Simulation summary

Within GGA-PBEsol, Ta4PdIr11 (space group Ama2, no. 40) (far pair) is found to have a N(E) within ~0.4 eV of EF of 0.399 states/eV per atom.
Within SevenNet-l3i5 (machine-learned potential), La2AuCu (space group Pmn21) is found to have a cell volume per atom of 26.5 Å³/atom.
Within PET-OMat-S (machine-learned potential), ZrNbFe2As2 (space group Pmn21, no. 31) is found to have a cell volume per atom of 14.7 Å³/atom.
The Bi_{Si} defect in orthorhombic silicon disulfide (space group Ibam, no. 72) (1 in 16) was studied in r²SCAN, where its M_tot per cell equals 1 μ_B and its largest atomic spin magnetic moment equals 0.273 μ_B.
Within r²SCAN, the (100) surface of AgGa2AsSe2 (space group I-4m2, no. 119) (6.0 Å film) is found to have an average nearest-neighbor distance of 2.445 Å, a vertical distance between the film's topmost and bottommost nuclei of 4.683 Å and a smallest interatomic separation of 2.344 Å.
The Sb_{Sn} defect in CuSnBi (space group F-43m, no. 216) (1 in 8) was studied in mBEEF (remark: doubtful: it includes the strain energy of another functional's geometry), where its substitution energy equals 0.17 eV.
The Pd_{Ag} defect (next to 5 Ag and 7 Au) in Au7Ag5 (space group C2/m, no. 12) (1 in 15) was studied in r²SCAN+rVV10+SOC (remark: doubtful: it includes the strain energy of another functional's geometry), where its substitution energy equals -0.17 eV.
The Cu_{Au} defect (next to 11 Au and 1 Ir) in IrAu8 (space group I4/mmm, no. 139) (12.5% Cu) was studied in vdW-DF-cx, where its N(E) within ~0.4 eV of EF equals 0.546 states/eV per atom.
Within r²SCAN+SOC, the neutral Pt_{Ag} defect in PtAgCu6 (space group P4/mmm, no. 123) (32-atom cell, from the pure elements) is found to have a ΔEf of -1.03 eV.
The neutral S_{Br} defect in a sheet of ZrS2Br2 (30-atom cell) was studied in GGA-PBEsol (remark: doubtful), where its E_vac − E_VBM equals 6.03 eV.
Within vdW-DF3-opt2, the (010) surface of Pd2Au3Sn2 (space group C2/m, no. 12) (8.7 Å film) (remark: doubtful: it includes the strain energy of another functional's geometry) is found to have a surface energy γ of 1.17 J/m2.
Within GGA-PBEsol, a film with its surfaces parallel to the (101) planes of CrAl4 (about 12 Å thick ({215} on the underlying tetragonal axes)) is found to have a N(E) within ~0.2 eV of EF of 0.550 states/eV per atom and a largest atomic spin magnetic moment of 2.017 μ_B.
CaIrO4 (space group C2/c, no. 15) was studied in vdW-DF-C09 (remark: doubtful: it includes the strain energy of another functional's geometry), where its formation energy per atom equals -1.68 eV per atom.
The (010) surface of HfSb2 (hafnium diantimonide) (space group Pnnm, no. 58) (18.7 Å film) was studied in SG4 (remark: doubtful: it includes the strain energy of another functional's geometry), where its surface energy γ equals 1.06 J/m2.
The Ti_{Ga} defect in wurtzite gallium phosphide (1 in 18) was studied in PBEsol+DMFT, where its largest long-lived d-shell local moment in the paramagnetic state equals 0.934 μ_B and its largest instantaneous d-shell moment m_inst equals 1.601 μ_B.
The (100) surface of Na2AgAsS4 (space group I-4, no. 82) (7.0 Å film) was studied in HSE, where its calculated smallest valence-to-conduction band gap at the same k-point equals 3.021 eV.
ScPd5Al4 (space group P4/mmm, no. 123) was studied in r²SCAN, where its N(E) within ~0.4 eV of EF equals 0.410 states/eV per atom.
Within GGA-PBEsol, a film with its surfaces parallel to the (010) planes of Pt5In (about 8 Å thick ({110} on the underlying cubic axes), with Au for the outermost Pt) is found to have an average nearest-neighbor distance of 2.793 Å, a distance between the outermost atomic planes of 7.202 Å and a substituent–host NN distance in the slab of 2.804 Å.
The (11-20) surface of ordered Cs0.8K0.2H (space group R-3m, no. 166) (4.3 Å film) was studied in LDA, where its E_vac − E_VBM equals 2.96 eV.
Within WC, a film with its surfaces parallel to the (0001) planes of Fe2Al (about 10 Å thick ({111} on the underlying cubic axes)) is found to have a vacuum work function of 3.58 eV.
The Ge_{Sb} defect (site 5 of 6) in In3Ga2AlSb6 (space group Pmm2, no. 25) (1 in 12) was studied in LDA, where its calculated E_gap (HOMO-LUMO) equals 0.000 eV.
Within r²SCAN+D4+SOC, LaAu2In (space group P63/mmc, no. 194) (remark: doubtful: it includes the strain energy of another functional's geometry) is found to have a formation energy per atom of -0.78 eV per atom.
A neutral Ge vacancy in Sr3Ga3Ge2TaO14 (space group P321) (46-atom cell) was studied in r²SCAN+D3(BJ)-ATM, where its M_tot per cell equals 2 μ_B and its largest atomic spin magnetic moment equals 0.979 μ_B.
The neutral Vac_{V} defect in TiVO4 (space group Pmc21, no. 26) (24-atom cell) was studied in r²SCAN, where its M_tot per cell equals 1 μ_B.